Calculated properties

Formula	Space group	Theory	Remark	Result
AlTaTi	Pnma	r2SCAN	metallic, and in good metals electrons carry most of the heat	K/μ 2.05; longitudinal speed of sound 5.39 km/s; transverse speed of sound 2.93 km/s; average speed of sound 3.27 km/s; TD 380 K; minimum lattice contribution to the thermal conductivity 0.95 W m⁻¹ K⁻¹
Mn₄RuV	C2	r2SCAN	-	V 3d PDOS at EF (states/eV/V atom) 1.22; Mn 3d PDOS at EF (states/eV/Mn atom) 0.63; Ru 4d PDOS at EF (states/eV/Ru atom) 1.03
Co₄HfZn	F4̄3m	r2SCAN	-	R(450 nm) 52 %; R(550 nm) 57 %; R(633 nm) 60 %; R(650 nm) 60 %
half-Heusler ScPtSb	F-43m	r2SCAN	-	elastic constant C11 191 GPa; elastic constant C12 90.8 GPa; elastic constant C44 68.5 GPa
La₄Ru₂Zn	R3̄m	r2SCAN	-	magnitude of the Zn quadrupole coupling constant 30.0 MHz; highest Zn NQR frequency 9.01 MHz
CaCuZn	Imm2	r2SCAN	-	intraband plasma frequency 4.87 eV; rms band velocity at the Fermi level 6.04 ×10⁵ m/s; figure of merit ρ0λ 13.5 ×10⁻¹⁶ Ω m²; smallest principal plasma frequency 4.11 eV; maximum plasma energy ħω_p 6.07 eV; electrical resistivity times electron mean free path (ρ·λ) for transport along the best axis 9.13 ×10⁻¹⁶ Ω m²
CaSc2Cu9	R-3m	r2SCAN	-	hyperbolic window width 0.00 eV; average interband ε₂ between 800 and 2500 nm 48
InMn₂Pd₃	Cmmm	r2SCAN	-	ε′(633 nm) 3.0; ε2 at 633 nm 24
AlPtSe₄	P2/m	r2SCAN+rVV10	-	Pt 5d PDOS at EF (states/eV/Pt atom) 0.059; Al 3p PDOS at EF (states/eV/Al atom) 0.027; Se 4p PDOS at EF (states/eV/Se atom) 0.22
CoCrPtV	Pmmm	r2SCAN	-	m(V) -1.49 μ_B; m(Cr) 2.79 μ_B; m(Co) 1.45 μ_B; m(Pt) 0.03 μ_B
Co5Ni4Pt4	I4/m	r2SCAN	-	worst-axis ρ0λ 12.5 ×10⁻¹⁶ Ω m²; current spin polarization 66 %
AlPdTe₄	C2/m	r2SCAN+rVV10	-	average Pd Bader charge -0.13 e; average Al Bader charge 1.89 e; average Te Bader charge -0.44 e
CsYCoS3	Cmcm	r2SCAN+rVV10 shifted to the HSE06 gap	-	na(589 nm) 2.39; n (E ∥ b, λ = 589 nm) 2.12; refractive index n in the crystallographic c direction at λ = 589 nm 2.46
Ba₂CeNaSe₄	P2/m	r2SCAN+rVV10	-	E_hull 53 meV atom⁻¹; atomization energy per atom 4.71 eV per atom; density 4.96 g/cm³
ZrAuIn2	P4/mmm	r2SCAN	-	Im ε_inter at ħω = 0.5 eV 23; Im ε_inter at ħω = 0.75 eV 22; Im ε_inter at ħω = 1 eV 21; Im ε_inter at ħω = 1.25 eV 19; Im ε_inter at ħω = 1.5 eV 17; Im ε_inter at ħω = 2 eV 24
C₂₂H₃₀N₄O₂	P1̄	r2SCAN+rVV10	-	dNN(H–O) 1.01 Å; dNN(C–H) 1.08 Å; dNN(C–N) 1.31 Å; dNN(C–O) 1.35 Å; shortest C–C distance 1.37 Å
KP₃Zn₄	R3̄m	r2SCAN	-	elastic constant C11 136 GPa; elastic constant C12 42.3 GPa; elastic constant C13 23.0 GPa; elastic constant C33 81.6 GPa; elastic constant C44 26.9 GPa; elastic constant C14 6.0 GPa
Ca₂O₅Te	C2/c	r2SCAN	-	theoretical direct gap Eg,dir with spin-orbit coupling included 3.58 eV
SScSe	P2₁	r2SCAN	-	theoretical band gap 0.00 eV
CoGe₃V₁₂	Pmmm	r2SCAN	-	net spin moment 0.00 Bohr magnetons per atom
Ba3Mg	P4/mmm	r2SCAN	-	elastic constant C11 20.1 GPa; elastic constant C12 5.1 GPa; elastic constant C13 7.1 GPa; elastic constant C33 17.3 GPa; elastic constant C44 8.8 GPa; elastic constant C66 7.0 GPa
barite (BaO₄S)	-	GW (G0W0@r2SCAN)	-	theoretical minimum direct band gap 9.63 eV; Z factor at the valence band edge 0.81; Z_CBM 0.87; theoretical band-gap energy (incl. SOC) 9.60 eV; theoretical direct gap Eg,dir with spin-orbit coupling included 9.63 eV
FeIn₂La₈	C2/m	r2SCAN	-	zz component of the Fe electric-field-gradient tensor in its principal axis system 6.66 ×10²¹ V/m²; electric field gradient asymmetry η at the iron nucleus 0.21; zz component of the In electric-field-gradient tensor in its principal axis system 5.20 ×10²¹ V/m²; electric field gradient asymmetry η at the indium nucleus 0.84; magnitude of the In quadrupole coupling constant 97.1 MHz; highest In NQR frequency 15.2 MHz
NaNiPaTe₃	P2₁/m	r2SCAN+rVV10	-	theoretical band-gap energy (incl. SOC) 0.00 eV
Ag₂Bi₂Cs₃Na	Pm	r2SCAN+rVV10	-	cell volume per atom 39.4 Å³ per atom
PdPtRuTa	Pmmm	r2SCAN	-	R(450 nm) 59 %; R(550 nm) 62 %; R(633 nm) 62 %; R(650 nm) 62 %
Cl₆MgPt	C2/m	r2SCAN+rVV10	-	m*h (∥ [101]) 0.94 m_e; m*h (∥ [101̄]) 1.6 m_e
CrGaRu₂	P4/mmm	r2SCAN	-	N(EF) 0.44 per eV per atom
NiTe₄Zr₂	Cm	r2SCAN+rVV10	-	occupation n_5p per Te atom 4.4; band center ε_5p − EF of occupied Te states -3.44 eV
Ge₂NOSr₆	Fm3̄m	r2SCAN+rVV10	-	E_form -1.18 eV per atom
HfIn₅Ti₄	P4/mmm	r2SCAN	-	Hf 5d PDOS at EF (states/eV/Hf atom) 0.81; Ti 3d PDOS at EF (states/eV/Ti atom) 0.81; In 5s PDOS at EF (states/eV/In atom) 0.009; In 5p PDOS at EF (states/eV/In atom) 0.13
Mn₂Nb₂O₉Zn₂	P3̄c1	r2SCAN+U shifted to the HSE06 gap	-	static refractive index n(0) 2.17; high-frequency dielectric constant 4.70; refractive index at 589 nm 2.24; long-wavelength birefringence 0.123; Δn at 589 nm 0.141; Abbe value 21